[DFT-HSE06] LaYSc₆ [P-6m2]: single-crystal elastic constant C33 = 92.52 GPa, single-crystal elastic constant C44 = 20.73 GPa, isotropic Poisson ratio (VRH) = 0.301
[DFT-PBEsol] Pt₅Pd₃ [P4/mmm]: single-crystal elastic constant C33 = 318.1 GPa, single-crystal elastic constant C44 = 82.33 GPa, isotropic Poisson ratio (VRH) = 0.378, polycrystalline longitudinal elastic wave velocity vl = 4.388 km/s, polycrystalline transverse sound velocity = 1.944 km/s, elastic-constant Debye temperature TD = 266.0 K